Simulation summary

Within ωB97X-D3(BJ), gaseous InHI2 (name: hydridodiiodoindium) is found to have a r(In-H) of 1.699 Å, an In–I interatomic distance (central atom to ligand) of 2.607 Å, a H-In-I bond angle of 123 ° and a bond angle ∠(I–In–I) of 115 °.

Within B2GP-PLYP-D3(BJ)//ωB97X-D3(BJ), the gas-phase dissociation Li(Me-amd) → Li + Me-amd (Me-amd: N,N'-dimethylacetamidinato) (remark: not checked against measurements) is found to have a bond dissociation energy (BDE) at 0 K of 3.84 eV.